Calculated properties

With r2SCAN+rVV10//rev-vdW-DF2, we obtain for the surface step BH2OC(CH3)(CHC(CH3)(O))* → BHOC(CH3)(CHC(CH3)(O))* + H* on the Ir(211) surface (remark: the same calculation in rev-vdW-DF2 missed its lab check; a bond is so stretched that an adsorbate may be little more than its pieces; a lower, chelated state may have been missed; the path may not begin at the reactant's pose; no saddle, as the path falls straight to the products) a proposed-path barrier height above the adsorbed initial state of 0.12 eV.